DFT results

According to r²SCAN, the N_Si–S_Si complex in diamond cubic silicon (charge state 0, C_3v symmetry) has a mean distance from N to 3 Si neighbours (for the defect's N, 64-site cell, one k-point) of 1.833 Å, a mean distance from S to 3 Si neighbours (for the defect's S, 64-site cell, one k-point) of 2.317 Å and a net spin moment of 1 μB.
At the RPBE at r2SCAN's lattice level, the N_C–V_C complex in 4H-silicon carbide (4H polytype, charge state -1, point group Cs) shows a mean distance from N to 3 Si neighbours (for the defect's N) of 1.807 Å.